Calculated properties

r²SCAN+rVV10 predicts that orthorhombic InTe<sub>2</sub>Y (space group Amm2, No. 38) has a Bader partial charge averaged over Y sites of 1.76 e, a Bader partial charge averaged over In sites of 0.31 e and a Bader partial charge averaged over Te sites of -1.04 e. r²SCAN+rVV10 gives monoclinic CsKNbSSe<sub>2</sub> (space group C2/m, No. 12) a Bader partial charge averaged over Cs sites of 0.80 e, a Bader partial charge averaged over K sites of 0.83 e, a Bader partial charge averaged over Nb sites of 1.59 e, a Bader partial charge averaged over Se sites of -1.07 e and a Bader partial charge averaged over S sites of -1.09 e.